Simulation summary

With r2SCAN with half a core hole, we obtain for an O atom (neighbours Ga at 1.87 Å (which has 4 O), Ga at 1.89 Å (4 O), Zn at 1.96 Å (4 O)) in InGaZnO4 (amorphous, low density, 5.24 g/cm³) (defect-free, quenched sample 2, 1 eV broadening, energy scale calibrated to ZnO's measured peak) (remark: not checked against measurements; a learned potential made the glass) a maximum cross-section σ_max of the 1st of 3 O K-edge absorption peaks of 1.16 Mb, an O K-edge XAS peak cross-section (peak 2 of 3) of 0.85 Mb and an O K-edge XANES peak cross-section (peak 3 of 3) of 0.87 Mb.